When the Mn2RuGe(100) surface (#40) (film thickness 4.1 Å) is calculated with RPBE (remark: doubtful: it includes the strain energy of another functional's geometry), the specific surface energy is 1.48 J/m2.